DFT results

Task: estimate the r²SCAN result for Sb5Se5S2 (C2/m, monoclinic).
Answer: theoretical density 5.24 g cm⁻³, E_hull (compound itself excluded from the hull) 89 meV per atom, atomisation energy per atom 2.79 eV per atom and DOS at the Fermi level 0.17 per eV per atom